Relaxed structures from a DFT study of a Ga vacancy near the interface of pseudomorphic Al0.25Ga0.75N on GaN(0001)

They can include metastable forms and reference structures, such as a clean host or a free molecule. Learned potentials proposed many of the starting structures, and made any amorphous part.

A periodic cell (Al20Ga139N160, charge -1, net moment 2 μB), relaxed in HSE06:
319
Lattice="12.7344 0 0 0 11.0283 0 0 0 25.7721" pbc="T T T"
N 3.309 1.915 0.601
N 12.524 1.963 0.631
N 1.593 9.864 0.63
N 6.392 1.835 0.72
N 9.553 1.835 0.673
N 1.598 4.609 0.712
N 4.787 4.621 0.72
N 7.961 4.593 0.718
N 11.144 4.6 0.718
N 12.729 7.348 0.674
N 3.194 7.36 0.717
N 6.375 7.363 0.673
N 9.55 7.354 0.717
N 4.787 10.114 0.712
N 7.967 10.11 0.716
N 11.134 10.103 0.715
Ga 4.721 0.949 1.33
Ga 7.96 0.924 1.347
Ga 3.182 3.621 1.33
Ga 6.356 3.669 1.345
Ga 9.553 3.668 1.342
Ga 1.598 6.442 1.343
Ga 4.789 6.438 1.345
Ga 7.951 6.434 1.341
Ga 11.143 6.435 1.346
Ga 6.37 9.196 1.342
Ga 11.113 0.892 1.378
Ga 0.027 3.716 1.382
Ga 3.231 9.197 1.383
Ga 9.542 9.186 1.359
Ga 12.695 9.174 1.377
N 4.774 0.919 3.298
N 7.959 0.92 3.305
N 11.127 0.915 3.313
N 3.182 3.678 3.298
N 6.366 3.676 3.304
N 9.549 3.673 3.3
N 12.731 3.682 3.317
N 1.589 6.435 3.302
N 4.778 6.437 3.304
N 7.955 6.434 3.3
N 11.14 6.432 3.303
N 3.186 9.187 3.317
N 6.366 9.19 3.301
N 9.548 9.189 3.311
N 12.722 9.178 3.313
N 1.568 0.906 3.422
Ga 0.027 1.816 3.921
Ga 3.135 1.812 3.886
Ga 6.352 1.834 3.927
Ga 9.546 1.838 3.945
Ga 1.6 4.588 3.935
Ga 4.765 4.588 3.926
Ga 7.954 4.593 3.93
Ga 11.141 4.591 3.939
Ga 0 7.347 3.944
Ga 9.548 7.35 3.937
Ga 3.183 7.353 3.938
Ga 6.364 7.354 3.937
Ga 1.586 10.145 3.921
Ga 4.771 10.122 3.935
Ga 7.954 10.112 3.937
Ga 11.143 10.11 3.95
N 3.193 1.845 5.898
N 6.367 1.837 5.892
N 9.543 1.838 5.901
N 12.71 1.849 5.913
N 1.589 4.596 5.897
N 4.776 4.597 5.892
N 7.957 4.596 5.892
N 11.135 4.598 5.897
N 3.183 7.347 5.897
N 12.729 7.346 5.901
N 6.367 7.353 5.896
N 9.547 7.352 5.896
N 1.588 10.084 5.913
N 4.774 10.108 5.898
N 7.956 10.109 5.896
N 11.138 10.108 5.905
Ga 1.588 0.918 6.478
Ga 4.766 0.924 6.518
Ga 7.952 0.92 6.525
Ga 11.14 0.923 6.531
Ga 3.183 3.668 6.517
Ga 6.362 3.674 6.52
Ga 9.547 3.676 6.526
Ga 12.73 3.674 6.527
Ga 1.591 6.429 6.526
Ga 4.774 6.429 6.523
Ga 7.956 6.432 6.524
Ga 11.138 6.431 6.528
Ga 0.001 9.187 6.531
Ga 3.179 9.188 6.527
Ga 6.362 9.192 6.525
Ga 9.547 9.19 6.529
N 1.588 0.918 8.469
N 4.775 0.917 8.485
N 7.955 0.918 8.486
N 11.135 0.917 8.493
N 3.181 3.679 8.485
N 6.365 3.676 8.485
N 9.547 3.676 8.486
N 12.731 3.68 8.493
N 1.59 6.434 8.487
N 4.774 6.432 8.485
N 7.957 6.432 8.485
N 11.138 6.433 8.488
N 3.185 9.188 8.492
N 6.366 9.189 8.486
N 9.546 9.189 8.49
N 12.728 9.187 8.492
Ga 0.002 1.834 9.105
Ga 3.177 1.835 9.1
Ga 6.362 1.836 9.114
Ga 9.547 1.837 9.116
Ga 1.592 4.595 9.115
Ga 4.771 4.594 9.114
Ga 7.956 4.595 9.116
Ga 11.139 4.595 9.118
Ga 3.182 7.351 9.116
Ga 6.364 7.352 9.113
Ga 9.547 7.35 9.118
Ga 12.732 7.351 9.116
Ga 1.589 10.114 9.105
Ga 4.774 10.111 9.115
Ga 7.954 10.11 9.117
Ga 11.14 10.109 9.119
N 3.181 1.838 11.065
N 6.366 1.836 11.076
N 9.548 1.839 11.073
N 12.733 1.835 11.072
N 1.593 4.597 11.077
N 4.772 4.596 11.076
N 7.959 4.597 11.076
N 11.137 4.597 11.079
N 3.182 7.349 11.078
N 9.549 7.349 11.078
N 6.366 7.352 11.071
N 12.732 7.351 11.074
N 1.587 10.111 11.072
N 4.777 10.111 11.077
N 7.955 10.111 11.078
N 11.142 10.11 11.08
Ga 1.592 0.92 11.705
Ga 4.77 0.921 11.706
Ga 7.958 0.92 11.71
Ga 11.14 0.921 11.708
Ga 3.182 3.672 11.706
Ga 6.365 3.676 11.698
Ga 9.548 3.674 11.711
Ga 12.733 3.675 11.696
Ga 1.588 6.434 11.71
Ga 4.776 6.434 11.709
Ga 7.955 6.434 11.71
Ga 11.143 6.434 11.711
Ga 0 9.189 11.708
Ga 3.181 9.191 11.695
Ga 6.365 9.188 11.71
Ga 9.549 9.19 11.7
N 6.366 3.677 13.648
N 12.733 3.676 13.647
N 3.182 9.191 13.646
N 9.549 9.19 13.65
N 1.621 0.937 13.67
N 4.744 0.937 13.67
N 7.988 0.937 13.673
N 11.111 0.937 13.672
N 3.183 3.642 13.67
N 9.549 3.642 13.673
N 1.56 6.451 13.673
N 4.805 6.451 13.672
N 7.928 6.451 13.673
N 11.171 6.451 13.674
N -0.001 9.156 13.672
N 6.366 9.155 13.673
Ga -0.001 1.84 14.285
Al 3.182 1.838 14.27
Ga 6.366 1.84 14.286
Al 9.55 1.839 14.273
Ga 1.589 4.594 14.284
Ga 4.776 4.595 14.285
Ga 7.956 4.595 14.287
Ga 11.143 4.595 14.287
Al -0.001 7.353 14.272
Ga 3.183 7.355 14.285
Al 6.366 7.352 14.273
Ga 9.549 7.354 14.288
Ga 1.592 10.109 14.284
Ga 4.772 10.109 14.285
Ga 7.959 10.109 14.287
Ga 11.14 10.109 14.286
N 3.183 1.839 16.165
N 9.55 1.839 16.168
N -0.001 1.874 16.242
N 6.367 1.874 16.242
N 1.561 4.579 16.241
N 4.806 4.579 16.241
N 7.929 4.579 16.243
N 11.172 4.579 16.243
N -0.001 7.353 16.167
N 3.184 7.388 16.241
N 6.368 7.353 16.168
N 9.55 7.388 16.244
N 1.622 10.093 16.241
N 4.745 10.092 16.241
N 7.989 10.093 16.243
N 11.111 10.093 16.243
Ga 1.599 0.924 16.845
Ga 4.768 0.924 16.844
Ga 7.966 0.924 16.847
Ga 11.135 0.924 16.846
Al -0.001 3.677 16.841
Ga 3.184 3.669 16.844
Al 6.367 3.677 16.842
Ga 9.55 3.669 16.848
Ga 1.585 6.439 16.844
Ga 4.783 6.438 16.846
Ga 7.951 6.438 16.849
Ga 11.149 6.439 16.847
Ga 0 9.183 16.846
Al 3.183 9.191 16.841
Ga 6.367 9.182 16.846
Al 9.55 9.191 16.843
N -0.001 3.678 18.732
N 6.369 3.678 18.732
N 3.184 9.191 18.73
N 9.55 9.191 18.734
N 1.625 0.939 18.799
N 4.745 0.939 18.798
N 7.992 0.939 18.801
N 11.11 0.939 18.802
N 3.185 3.641 18.798
N 9.55 3.64 18.803
N 1.56 6.455 18.798
N 4.809 6.454 18.8
N 7.927 6.452 18.805
N 11.175 6.454 18.802
N 0 9.154 18.801
N 6.369 9.153 18.801
Ga 0.001 1.848 19.407
Al 3.186 1.841 19.403
Ga 6.369 1.848 19.409
Al 9.55 1.84 19.408
Ga 1.586 4.594 19.405
Ga 4.784 4.593 19.409
Ga 7.952 4.592 19.414
Ga 11.148 4.593 19.41
Al 0.001 7.353 19.407
Ga 3.185 7.36 19.408
Al 6.368 7.353 19.41
Ga 9.551 7.361 19.413
Ga 1.6 10.107 19.406
Ga 4.771 10.106 19.405
Ga 7.966 10.107 19.412
Ga 11.135 10.106 19.407
N 3.187 1.842 21.286
N 9.55 1.841 21.295
N 0.001 7.352 21.294
N 6.369 7.353 21.297
N 0.001 1.879 21.361
N 6.371 1.879 21.36
N 1.559 4.583 21.355
N 4.812 4.579 21.36
N 7.927 4.577 21.369
N 11.173 4.58 21.364
N 3.186 7.389 21.361
N 9.551 7.391 21.368
N 1.626 10.091 21.36
N 4.747 10.09 21.354
N 7.992 10.093 21.366
N 11.109 10.091 21.36
Ga 1.607 0.929 21.962
Ga 4.771 0.924 21.968
Ga 7.965 0.927 21.978
Ga 11.133 0.923 21.966
Al 0.003 3.684 21.965
Ga 3.185 3.672 21.969
Al 6.366 3.676 21.98
Ga 9.552 3.668 21.978
Ga 1.587 6.44 21.976
Ga 4.785 6.437 21.979
Ga 7.951 6.438 21.978
Ga 11.152 6.439 21.976
Al 3.19 9.19 21.965
Ga 6.367 9.183 21.976
Al 9.55 9.192 21.976
Ga 12.733 9.182 21.966
N 1.633 0.945 23.915
N 4.75 0.931 23.903
N 7.996 0.941 23.929
N 11.11 0.937 23.916
N 9.555 3.637 23.932
N 0.005 3.686 23.852
N 3.179 3.651 23.903
N 6.365 3.676 23.868
N 1.559 6.462 23.929
N 4.812 6.456 23.929
N 7.926 6.452 23.931
N 11.18 6.455 23.93
N 3.192 9.193 23.851
N 6.371 9.151 23.928
N 9.553 9.191 23.867
N 12.732 9.155 23.916
Ga 0.019 1.843 24.491
Ga 6.357 1.84 24.549
Al 9.555 1.836 24.547
Ga 1.596 4.595 24.536
Ga 4.771 4.588 24.549
Ga 7.952 4.589 24.54
Ga 11.154 4.592 24.538
Al 0.004 7.359 24.546
Ga 3.189 7.366 24.538
Al 6.367 7.354 24.548
Ga 9.552 7.357 24.537
Ga 1.604 10.126 24.49
Ga 4.773 10.116 24.535
Ga 7.964 10.111 24.536
Ga 11.142 10.11 24.532
Al 3.2 1.85 24.575

A periodic cell (Al20Ga139N160, charge -2, net moment 1 μB), relaxed in HSE06:
319
Lattice="12.7344 0 0 0 11.0283 0 0 0 25.7721" pbc="T T T"
N 3.338 1.946 0.599
N 12.519 1.967 0.631
N 6.397 1.829 0.726
N 9.555 1.826 0.677
N 1.601 4.609 0.717
N 4.801 4.628 0.726
N 7.963 4.589 0.722
N 11.14 4.589 0.723
N 3.207 7.347 0.725
N 9.546 7.346 0.719
N 12.71 7.321 0.678
N 6.38 7.363 0.675
N 1.577 9.964 0.666
N 4.778 10.11 0.715
N 7.965 10.102 0.721
N 11.132 10.091 0.716
Ga 4.71 0.942 1.327
Ga 7.963 0.916 1.346
Ga 3.192 3.634 1.332
Ga 6.356 3.663 1.346
Ga 9.555 3.658 1.343
Ga 4.787 6.445 1.345
Ga 7.95 6.431 1.341
Ga 11.145 6.431 1.346
Ga 1.597 6.455 1.333
Ga 0.036 9.197 1.334
Ga 3.141 9.235 1.341
Ga 6.354 9.196 1.341
Ga 11.125 0.876 1.372
Ga 0.032 3.716 1.383
Ga 9.551 9.181 1.357
N 4.775 0.922 3.302
N 7.961 0.918 3.308
N 11.13 0.916 3.313
N 3.188 3.688 3.305
N 6.368 3.675 3.309
N 9.549 3.671 3.305
N 12.731 3.688 3.321
N 1.589 6.437 3.302
N 4.782 6.439 3.31
N 7.955 6.433 3.304
N 11.136 6.431 3.308
N 3.184 9.189 3.31
N 6.366 9.191 3.305
N 9.547 9.188 3.314
N 12.723 9.178 3.305
N 1.574 0.93 3.495
Ga 0.024 1.825 3.926
Ga 3.145 1.824 3.893
Ga 6.353 1.832 3.923
Ga 9.549 1.834 3.941
Ga 1.602 4.594 3.931
Ga 4.769 4.595 3.925
Ga 7.955 4.592 3.929
Ga 11.141 4.594 3.937
Ga 0.001 7.356 3.93
Ga 3.181 7.364 3.923
Ga 6.364 7.357 3.935
Ga 9.549 7.351 3.933
Ga 4.76 10.12 3.921
Ga 7.954 10.11 3.932
Ga 11.153 10.105 3.936
Ga 1.585 10.151 3.889
N 6.37 1.839 5.895
N 9.543 1.839 5.903
N 3.204 1.854 5.913
N 12.701 1.857 5.926
N 1.59 4.598 5.901
N 4.779 4.601 5.896
N 7.958 4.597 5.896
N 11.134 4.6 5.901
N 3.185 7.349 5.896
N 12.728 7.347 5.899
N 6.369 7.355 5.899
N 9.547 7.354 5.898
N 1.588 10.083 5.911
N 4.775 10.11 5.896
N 7.957 10.11 5.898
N 11.138 10.109 5.903
Ga 1.59 0.919 6.449
Ga 4.77 0.924 6.516
Ga 7.953 0.92 6.521
Ga 11.139 0.922 6.529
Ga 3.185 3.674 6.518
Ga 6.363 3.675 6.517
Ga 9.548 3.676 6.523
Ga 12.73 3.679 6.527
Ga 1.591 6.434 6.517
Ga 4.773 6.434 6.517
Ga 7.956 6.434 6.521
Ga 11.14 6.435 6.522
Ga 0.004 9.19 6.52
Ga 3.176 9.191 6.515
Ga 6.361 9.195 6.519
Ga 9.549 9.193 6.522
N 1.589 0.92 8.462
N 4.778 0.918 8.488
N 7.956 0.919 8.487
N 11.134 0.917 8.495
N 3.182 3.683 8.489
N 6.366 3.677 8.487
N 9.548 3.677 8.488
N 12.731 3.684 8.497
N 1.59 6.436 8.486
N 4.775 6.434 8.485
N 7.957 6.433 8.486
N 11.138 6.434 8.488
N 3.186 9.189 8.491
N 6.367 9.191 8.486
N 9.546 9.19 8.49
N 12.727 9.188 8.491
Ga 0.004 1.834 9.096
Ga 3.175 1.836 9.091
Ga 6.363 1.837 9.112
Ga 9.548 1.838 9.113
Ga 1.592 4.599 9.112
Ga 4.772 4.597 9.111
Ga 7.957 4.596 9.112
Ga 11.139 4.597 9.115
Ga 3.182 7.353 9.11
Ga 6.365 7.354 9.108
Ga 9.548 7.352 9.113
Ga 12.733 7.354 9.11
Ga 1.589 10.118 9.093
Ga 4.774 10.111 9.11
Ga 7.955 10.111 9.113
Ga 11.141 10.109 9.114
N 3.182 1.839 11.062
N 6.366 1.837 11.076
N 9.548 1.84 11.073
N 12.733 1.836 11.069
N 1.593 4.598 11.077
N 4.773 4.598 11.076
N 7.96 4.598 11.076
N 11.137 4.598 11.078
N 3.182 7.349 11.076
N 6.366 7.353 11.07
N 9.549 7.35 11.077
N 12.732 7.352 11.072
N 1.588 10.112 11.068
N 4.777 10.111 11.076
N 7.955 10.112 11.077
N 11.142 10.11 11.078
Ga 1.592 0.921 11.698
Ga 4.769 0.922 11.702
Ga 7.959 0.921 11.708
Ga 11.141 0.922 11.703
Ga 3.182 3.672 11.701
Ga 6.365 3.677 11.696
Ga 9.548 3.675 11.709
Ga 12.733 3.675 11.691
Ga 1.589 6.435 11.707
Ga 4.776 6.435 11.706
Ga 7.955 6.435 11.708
Ga 11.143 6.435 11.708
Ga 0 9.19 11.703
Ga 3.18 9.192 11.69
Ga 6.365 9.189 11.707
Ga 9.549 9.191 11.697
N 6.366 3.677 13.647
N 12.732 3.676 13.644
N 3.182 9.191 13.643
N 9.549 9.19 13.648
N 1.621 0.937 13.666
N 4.744 0.937 13.667
N 7.988 0.937 13.671
N 11.111 0.937 13.669
N 3.183 3.642 13.667
N 9.549 3.642 13.672
N 1.56 6.451 13.67
N 4.805 6.451 13.67
N 7.928 6.451 13.671
N 11.171 6.451 13.671
N 6.366 9.155 13.671
N 12.733 9.156 13.668
Ga -0.001 1.84 14.282
Al 3.182 1.839 14.268
Ga 6.365 1.84 14.284
Al 9.55 1.838 14.271
Ga 1.589 4.594 14.282
Ga 4.775 4.595 14.284
Ga 7.956 4.595 14.287
Ga 11.143 4.595 14.285
Al -0.001 7.353 14.27
Ga 3.183 7.355 14.283
Al 6.366 7.353 14.272
Ga 9.549 7.354 14.287
Ga 1.592 10.11 14.281
Ga 4.772 10.109 14.282
Ga 7.959 10.109 14.286
Ga 11.14 10.109 14.284
N 3.183 1.839 16.161
N 9.55 1.839 16.165
N -0.001 1.874 16.238
N 6.367 1.874 16.239
N 1.56 4.578 16.238
N 4.806 4.578 16.239
N 7.928 4.578 16.242
N 11.172 4.578 16.24
N 3.184 7.388 16.237
N 6.367 7.352 16.165
N 9.55 7.387 16.242
N 12.733 7.353 16.163
N 1.621 10.092 16.236
N 4.745 10.092 16.238
N 7.989 10.092 16.241
N 11.111 10.092 16.239
Ga 1.599 0.924 16.844
Ga 4.768 0.924 16.845
Ga 7.966 0.923 16.848
Ga 11.135 0.924 16.847
Al -0.001 3.676 16.842
Ga 3.183 3.668 16.845
Al 6.367 3.677 16.843
Ga 9.55 3.668 16.849
Ga 1.584 6.438 16.845
Ga 4.782 6.438 16.848
Ga 11.149 6.438 16.849
Ga -0.001 9.182 16.846
Al 3.183 9.19 16.84
Ga 6.367 9.182 16.848
Al 9.55 9.19 16.844
Ga 7.951 6.437 16.851
N 6.368 3.677 18.73
N 12.733 3.677 18.729
N 3.183 9.19 18.726
N 9.549 9.189 18.731
N 1.624 0.938 18.794
N 4.744 0.938 18.795
N 7.992 0.937 18.799
N 11.109 0.938 18.799
N 3.184 3.64 18.796
N 9.55 3.639 18.801
N 1.559 6.454 18.794
N 4.809 6.453 18.798
N 7.926 6.451 18.803
N 11.174 6.452 18.8
N -0.001 9.152 18.796
N 6.368 9.152 18.798
Ga 0.002 1.846 19.412
Al 3.184 1.839 19.407
Ga 6.367 1.847 19.413
Al 9.55 1.838 19.412
Ga 1.585 4.594 19.41
Ga 4.783 4.592 19.414
Ga 7.951 4.59 19.418
Ga 11.149 4.591 19.414
Al 0.001 7.352 19.41
Ga 3.183 7.361 19.413
Al 6.366 7.352 19.414
Ga 9.55 7.36 19.417
Ga 1.599 10.105 19.41
Ga 4.768 10.104 19.409
Ga 7.965 10.105 19.416
Ga 11.135 10.104 19.411
N 3.186 1.84 21.283
N 9.55 1.838 21.294
N 0 7.351 21.29
N 6.368 7.352 21.297
N 0.001 1.876 21.359
N 6.37 1.877 21.36
N 1.558 4.581 21.354
N 4.811 4.578 21.359
N 7.927 4.575 21.369
N 11.173 4.577 21.363
N 3.184 7.388 21.359
N 9.55 7.389 21.367
N 1.625 10.089 21.352
N 4.745 10.088 21.352
N 7.991 10.091 21.365
N 11.107 10.089 21.356
Ga 1.608 0.92 21.98
Ga 4.768 0.921 21.976
Ga 7.965 0.924 21.985
Ga 11.135 0.92 21.973
Al 0.004 3.679 21.973
Ga 3.183 3.669 21.975
Al 6.364 3.674 21.986
Ga 9.552 3.665 21.985
Ga 1.585 6.441 21.985
Ga 4.781 6.437 21.988
Ga 7.949 6.437 21.984
Ga 11.154 6.439 21.984
Ga 0.002 9.182 21.981
Al 3.184 9.191 21.978
Ga 6.363 9.182 21.983
Al 9.551 9.19 21.982
N 3.194 9.191 23.848
N 1.637 0.938 23.913
N 4.75 0.93 23.903
N 7.996 0.938 23.931
N 11.11 0.933 23.916
N 9.554 3.632 23.934
N 0.005 3.682 23.854
N 3.179 3.652 23.903
N 6.365 3.672 23.871
N 7.925 6.448 23.933
N 11.177 6.449 23.93
N 1.558 6.461 23.93
N 4.811 6.454 23.93
N 6.37 9.149 23.929
N 12.723 9.149 23.909
N 9.548 9.187 23.868
Ga 0.032 1.829 24.498
Ga 1.596 4.596 24.543
Ga 7.951 4.584 24.546
Ga 11.157 4.587 24.545
Ga 9.553 7.354 24.542
Ga 4.762 10.111 24.544
Ga 7.962 10.106 24.544
Ga 11.147 10.102 24.54
Al 3.193 1.846 24.584
Ga 6.352 1.836 24.558
Al 9.558 1.83 24.552
Ga 4.769 4.587 24.558
Al 0.003 7.363 24.56
Ga 3.185 7.376 24.556
Al 6.365 7.352 24.552
Ga 1.601 10.11 24.594

A periodic cell (Al20Ga139N160, charge -3), relaxed in HSE06:
319
Lattice="12.7344 0 0 0 11.0283 0 0 0 25.7721" pbc="T T T"
N 3.363 1.948 0.597
N 6.394 1.826 0.732
N 9.522 1.825 0.682
N 12.583 1.935 0.667
N 1.59 4.609 0.721
N 4.798 4.623 0.731
N 7.956 4.591 0.727
N 11.121 4.623 0.73
N 3.21 7.334 0.73
N 12.707 7.33 0.683
N 6.378 7.361 0.679
N 9.539 7.363 0.725
N 1.594 9.933 0.667
N 4.782 10.105 0.719
N 7.96 10.103 0.724
N 11.13 10.104 0.719
Ga 4.716 0.939 1.328
Ga 7.965 0.92 1.347
Ga 11.185 0.937 1.329
Ga 0.009 3.639 1.341
Ga 3.172 3.627 1.326
Ga 6.353 3.659 1.345
Ga 9.562 3.654 1.332
Ga 1.586 6.446 1.33
Ga 4.787 6.437 1.346
Ga 7.953 6.433 1.34
Ga 11.14 6.438 1.345
Ga 0.033 9.213 1.329
Ga 3.149 9.219 1.343
Ga 6.358 9.194 1.341
Ga 9.558 9.199 1.355
N 4.781 0.918 3.308
N 7.959 0.917 3.315
N 11.129 0.918 3.307
N 3.187 3.686 3.307
N 6.367 3.674 3.314
N 9.547 3.672 3.305
N 12.727 3.69 3.315
N 1.589 6.437 3.306
N 4.784 6.436 3.314
N 7.956 6.434 3.308
N 11.134 6.436 3.314
N 3.191 9.182 3.316
N 6.368 9.189 3.31
N 9.547 9.191 3.318
N 12.724 9.18 3.307
N 1.591 0.92 3.579
Ga 0.022 1.826 3.891
Ga 3.158 1.827 3.898
Ga 6.358 1.831 3.923
Ga 9.557 1.832 3.928
Ga 1.591 4.589 3.917
Ga 4.767 4.591 3.922
Ga 7.958 4.59 3.923
Ga 11.145 4.592 3.922
Ga 0 7.358 3.924
Ga 3.181 7.357 3.921
Ga 6.365 7.356 3.933
Ga 9.55 7.354 3.93
Ga 1.589 10.137 3.891
Ga 4.762 10.117 3.922
Ga 7.957 10.111 3.93
Ga 11.155 10.117 3.922
N 6.373 1.838 5.9
N 9.543 1.839 5.902
N 3.217 1.859 5.924
N 12.698 1.859 5.922
N 1.591 4.597 5.9
N 4.781 4.601 5.899
N 7.958 4.597 5.897
N 11.133 4.601 5.899
N 3.187 7.345 5.899
N 12.728 7.345 5.901
N 6.37 7.355 5.903
N 9.546 7.355 5.901
N 1.59 10.069 5.922
N 4.777 10.109 5.902
N 7.957 10.109 5.902
N 11.139 10.109 5.902
Ga 1.589 0.919 6.408
Ga 4.774 0.923 6.518
Ga 7.957 0.921 6.516
Ga 11.142 0.923 6.517
Ga 3.185 3.677 6.515
Ga 6.364 3.674 6.513
Ga 9.55 3.675 6.514
Ga 12.729 3.677 6.515
Ga 1.591 6.431 6.511
Ga 4.775 6.432 6.515
Ga 7.958 6.433 6.517
Ga 11.14 6.433 6.515
Ga 0.002 9.187 6.516
Ga 3.179 9.187 6.516
Ga 6.363 9.194 6.517
Ga 9.552 9.194 6.517
N 1.59 0.92 8.451
N 4.781 0.916 8.493
N 7.957 0.919 8.489
N 11.134 0.916 8.493
N 3.183 3.685 8.492
N 6.367 3.676 8.489
N 9.548 3.677 8.487
N 12.732 3.685 8.495
N 1.59 6.436 8.486
N 4.776 6.434 8.487
N 7.958 6.432 8.487
N 11.138 6.434 8.487
N 3.189 9.187 8.495
N 6.368 9.19 8.488
N 9.547 9.19 8.491
N 12.726 9.187 8.493
Ga 0.008 1.833 9.083
Ga 3.173 1.834 9.081
Ga 6.365 1.837 9.109
Ga 9.55 1.838 9.107
Ga 1.591 4.599 9.107
Ga 4.773 4.596 9.108
Ga 7.959 4.595 9.108
Ga 11.14 4.596 9.108
Ga 3.182 7.352 9.107
Ga 6.366 7.353 9.106
Ga 9.549 7.351 9.109
Ga 12.733 7.353 9.105
Ga 1.589 10.121 9.083
Ga 4.776 10.11 9.109
Ga 7.957 10.111 9.109
Ga 11.142 10.11 9.109
N -0.001 1.836 11.064
N 3.182 1.838 11.059
N 6.367 1.837 11.077
N 9.548 1.84 11.072
N 1.593 4.598 11.076
N 4.774 4.598 11.076
N 7.96 4.598 11.075
N 11.137 4.598 11.076
N 3.183 7.348 11.076
N 6.367 7.353 11.07
N 9.549 7.35 11.076
N 12.733 7.351 11.071
N 1.588 10.112 11.064
N 4.778 10.11 11.077
N 7.955 10.111 11.077
N 11.142 10.11 11.077
Ga 1.592 0.921 11.693
Ga 4.769 0.922 11.698
Ga 7.96 0.921 11.705
Ga 11.142 0.922 11.698
Ga -0.001 3.674 11.686
Ga 3.182 3.671 11.697
Ga 6.366 3.677 11.694
Ga 9.549 3.675 11.705
Ga 1.588 6.434 11.704
Ga 4.776 6.435 11.705
Ga 7.956 6.435 11.705
Ga 11.143 6.435 11.705
Ga 0.001 9.19 11.698
Ga 3.18 9.192 11.686
Ga 6.366 9.189 11.706
Ga 9.55 9.191 11.694
N 6.366 3.677 13.645
N 12.732 3.677 13.64
N 3.182 9.191 13.64
N 9.549 9.19 13.646
N 1.621 0.937 13.662
N 4.744 0.938 13.665
N 7.988 0.937 13.67
N 11.111 0.937 13.665
N 3.183 3.642 13.665
N 9.549 3.642 13.67
N 1.56 6.451 13.668
N 4.805 6.452 13.669
N 7.928 6.451 13.67
N 11.171 6.452 13.669
N -0.001 9.156 13.665
N 6.366 9.155 13.67
Ga -0.001 1.84 14.279
Al 3.182 1.839 14.265
Ga 6.365 1.84 14.283
Al 9.55 1.839 14.269
Ga 1.589 4.594 14.28
Ga 4.775 4.595 14.283
Ga 7.956 4.595 14.286
Ga 11.143 4.595 14.283
Al -0.001 7.354 14.268
Ga 3.182 7.356 14.282
Al 6.366 7.353 14.272
Ga 9.55 7.354 14.286
Ga 1.592 10.11 14.279
Ga 4.772 10.109 14.281
Ga 7.959 10.109 14.285
Ga 11.14 10.109 14.281
N 3.183 1.839 16.158
N 9.549 1.839 16.162
N 6.367 1.874 16.237
N 12.733 1.874 16.233
N 1.56 4.578 16.234
N 4.805 4.579 16.237
N 7.928 4.579 16.239
N 11.171 4.579 16.237
N 3.183 7.388 16.235
N 6.367 7.352 16.164
N 9.549 7.387 16.239
N 12.732 7.353 16.16
N 1.621 10.092 16.233
N 4.744 10.092 16.235
N 7.988 10.092 16.238
N 11.11 10.092 16.236
Ga 1.598 0.924 16.845
Ga 4.766 0.924 16.847
Ga 7.966 0.924 16.85
Ga 11.134 0.924 16.847
Ga 3.182 3.668 16.847
Al 6.366 3.677 16.844
Al 12.733 3.677 16.841
Ga 1.583 6.439 16.846
Ga 4.781 6.438 16.849
Ga 11.149 6.438 16.85
Ga -0.001 9.183 16.847
Al 3.182 9.191 16.841
Ga 6.366 9.182 16.849
Al 9.55 9.191 16.844
Ga 9.55 3.668 16.851
Ga 7.95 6.438 16.853
N 6.367 3.677 18.729
N 12.732 3.678 18.724
N 3.182 9.19 18.724
N 9.548 9.19 18.729
N 1.623 0.939 18.789
N 4.743 0.939 18.793
N 7.991 0.938 18.797
N 11.108 0.939 18.794
N 3.183 3.641 18.793
N 9.549 3.639 18.798
N 1.558 6.455 18.792
N 4.808 6.453 18.797
N 7.925 6.451 18.802
N 11.173 6.453 18.797
N 6.368 9.152 18.797
N 12.733 9.153 18.793
Ga 0 1.847 19.417
Al 3.181 1.839 19.411
Ga 6.366 1.847 19.418
Al 9.55 1.838 19.416
Ga 1.582 4.594 19.414
Ga 4.782 4.592 19.419
Ga 7.95 4.59 19.424
Ga 11.149 4.591 19.419
Al 0 7.354 19.414
Ga 3.182 7.362 19.418
Al 6.365 7.352 19.418
Ga 9.55 7.361 19.422
Ga 1.598 10.107 19.416
Ga 4.766 10.105 19.413
Ga 7.965 10.106 19.42
Ga 11.134 10.106 19.416
N 3.183 1.84 21.282
N 9.548 1.84 21.292
N -0.001 7.352 21.29
N 6.367 7.352 21.297
N 6.369 1.878 21.359
N 12.733 1.878 21.352
N 1.557 4.582 21.351
N 4.81 4.579 21.36
N 7.926 4.575 21.37
N 11.172 4.578 21.361
N 3.183 7.389 21.359
N 9.549 7.389 21.366
N 1.623 10.091 21.352
N 4.744 10.088 21.351
N 7.99 10.091 21.364
N 11.106 10.09 21.353
Ga 1.599 0.925 22
Ga 4.763 0.923 21.982
Ga 7.966 0.927 21.993
Ga 11.138 0.924 21.989
Al 0.002 3.676 21.985
Ga 3.178 3.668 21.983
Al 6.362 3.674 21.992
Ga 9.554 3.664 21.994
Ga 1.582 6.44 21.994
Ga 4.779 6.438 21.995
Ga 7.949 6.437 21.991
Ga 11.155 6.438 21.993
Ga 0 9.185 21.989
Al 3.181 9.193 21.984
Ga 6.363 9.183 21.989
Al 9.552 9.193 21.987
N 3.194 9.192 23.849
N 1.63 0.944 23.914
N 4.748 0.929 23.904
N 7.992 0.94 23.932
N 11.103 0.931 23.911
N 9.553 3.634 23.936
N 0.004 3.69 23.85
N 3.176 3.653 23.905
N 6.362 3.672 23.873
N 7.924 6.448 23.936
N 1.557 6.466 23.933
N 4.81 6.453 23.933
N 11.176 6.454 23.932
N 6.37 9.148 23.931
N 9.546 9.188 23.868
N 12.722 9.153 23.911
Ga 9.554 7.358 24.55
Ga 4.759 10.112 24.548
Ga 7.963 10.109 24.549
Ga 11.146 10.113 24.547
Ga 0.019 1.841 24.605
Al 3.18 1.841 24.59
Ga 6.349 1.834 24.566
Al 9.564 1.829 24.567
Ga 1.585 4.593 24.552
Ga 4.763 4.583 24.565
Ga 7.952 4.582 24.553
Ga 11.163 4.584 24.564
Al 0.001 7.369 24.567
Ga 3.18 7.378 24.563
Al 6.363 7.351 24.557
Ga 1.599 10.128 24.604
